Simulation summary

Task: estimate the r2SCAN result for Sc4C2BiP (space group P-6m2, no. 187).
Answer: formation energy -0.92 eV/atom

Q: What does r2SCAN give for Zn2Ca2Sr (space group Cmmm, no. 65)?
A: The permittivity at 633 nm (ε1) is -10 and the permittivity at 633 nm (ε2) is 6.1.

Q: What does r2SCAN give for NbTa3Ca3N8 (space group R-3m, no. 166)?
A: The states at Fermi level with spin-orbit coupling is 0.22 per eV per atom and the cohesive energy with spin-orbit coupling is 6.26 eV/atom.

Q: What does r2SCAN+rVV10 give for C22H30FeO4 (space group P-1)?
A: The computed least direct gap is 3.25 eV.

Task: estimate the r2SCAN+rVV10 result for RbAuPSe2S (space group C2/m).
Answer: mean Bader charge (Rb) 0.83 e, mean Bader charge (Au) -0.03 e, mean Bader charge (P) 0.84 e, mean Bader charge (Se) -0.35 e and mean Bader charge (S) -0.94 e

Task: estimate the r2SCAN+rVV10 result for In2HgTl2Cl6 (space group P-1, no. 2).
Answer: band centre from the valence band top (filled shells, In 5s) -4.88 eV, electrons per atom (filled shells, In 5p) 1.5, electrons per atom (filled shells, Cl 3p) 5.4 and band centre from the valence band top (filled shells, Cl 3p) -2.44 eV

Q: What does r2SCAN+rVV10 give for C6H8CdN10O4 (space group C2/c, no. 15)?
A: The computed band gap is 4.60 eV.

Task: estimate the r2SCAN result for TiNbSn (space group P63/mmc).
Answer: reflectance (450 nm) 52 %, reflectance (550 nm) 52 %, reflectance (633 nm) 55 % and reflectance (650 nm) 56 %

Task: estimate the r2SCAN+rVV10 shifted to the HSE06 gap result for YSeI (space group Pmmn, no. 59).
Answer: onset of direct absorption at 1 per μm 3.52 eV, computed onset above band gap 0.46 eV, onset of direct absorption at 10 per μm 3.68 eV, direct absorption at 589 nm 0.00 per μm and efficiency of an ideal solar cell 0.5 μm thick by direct absorption 1.3 %

Task: estimate the r2SCAN result for PdNiFe (space group I4mm, no. 107).
Answer: field gradient Vzz (Pd) 3.84 ×10²¹ V/m², field gradient's asymmetry (Pd) 0.00, quadrupole coupling size (Pd) 61.3 MHz and highest NQR line (Pd) 18.4 MHz

Task: estimate the r2SCAN result for Ir6HfSi4 (space group P-6m2, no. 187).
Answer: states at the Fermi level 0.41 per eV per atom

Q: What does r2SCAN give for Y6Mg23As (space group Fm-3m)?
A: The states at the Fermi level per eV per atom of its element (Y 4d) is 1.25, the states at the Fermi level per eV per atom of its element (As 4s) is 0.013 and the states at the Fermi level per eV per atom of its element (As 4p) is 0.066.

Q: What does r2SCAN+rVV10 give for NbAgBr6 (space group R-3, no. 148)?
A: The electron effective mass is 1.40 m_e.

Task: estimate the r2SCAN result for Pt5YSb (space group P4/mmm, no. 123).
Answer: electrons per atom (filled shells, Y 4d) 2.2, band centre from the Fermi level (filled shells, Y 4d) -3.78 eV, electrons per atom (filled shells, Pt 5d) 9.0, band centre from the Fermi level (filled shells, Pt 5d) -3.53 eV, electrons per atom (filled shells, Sb 5s) 1.5 and band centre from the Fermi level (filled shells, Sb 5s) -11.06 eV

Task: estimate the r2SCAN result for CaMg5 (space group Cmmm).
Answer: colour CIELAB (L*) 93, colour CIELAB (a*) 0.00, colour CIELAB (b*) 3 and colour CIELAB (C*) 3

Q: What does r2SCAN give for Cu6Ni (space group R-3m, no. 166)?
A: The interband ε2 (0.5 eV) is 66, the interband ε2 (0.75 eV) is 27, the interband ε2 (1 eV) is 23, the interband ε2 (1.25 eV) is 23, the interband ε2 (1.5 eV) is 20 and the interband ε2 (2 eV) is 13.

Q: What does r2SCAN+rVV10 give for C4H3N3O (space group Pna21)?
A: The hole mass (along a) is 3.7 m_e and the hole mass (along c) is 9.6 m_e.

Q: What does HSE06 give for C12H16FNO4 (space group P-1, no. 2)?
A: The computed band gap is 4.71 eV.

Q: What does r2SCAN give for Au4RbCsP2 (space group I-4m2, no. 119)?
A: The r2SCAN gap without the coupling is 1.16 eV.

Task: estimate the r2SCAN+rVV10 result for InRhSrBa (space group R3m, no. 160).
Answer: field gradient Vzz (Ba) -4.17 ×10²¹ V/m², field gradient's asymmetry (Ba) 0.00, quadrupole coupling size (Ba) 23.8 MHz, highest NQR line (Ba) 11.9 MHz, field gradient Vzz (Sr) 0.13 ×10²¹ V/m² and field gradient's asymmetry (Sr) 0.00

Q: What does r2SCAN give for Ce2Ni12P7 (space group P-6)?
A: The magnetisation is 0.062 T and the spin polarisation at Fermi level is 16 %.

Task: estimate the r2SCAN+rVV10 result for ScRb4SbCl12 (space group P4/mmm, no. 123).
Answer: field gradient Vzz (Rb) -1.38 ×10²¹ V/m², field gradient's asymmetry (Rb) 0.24, quadrupole coupling size (Rb) 4.44 MHz, highest NQR line (Rb) 2.24 MHz, field gradient Vzz (Sc) 0.41 ×10²¹ V/m² and field gradient's asymmetry (Sc) 0.00

Q: What does r2SCAN give for Rb2Cu(H2P2O7)2·2H2O (space group P-1, no. 2)?
A: The electron density of states mass is 16 m_e, the effective density of conduction states at 300 K is 1.6e+21 per cm³, the distance to the next conduction band of its spin is 3.10 eV, the distance to the conduction bottom of the other spin is 3.10 eV, the hole density of states mass is 11 m_e and the effective density of valence states at 300 K is 9.7e+20 per cm³.

Q: What does r2SCAN+U give for FeMnLaO5 (space group Pbam, no. 55)?
A: The nearest neighbours (Mn–O) is 1.91 Å, the nearest neighbours (Fe–O) is 1.93 Å and the nearest neighbours (La–O) is 2.43 Å.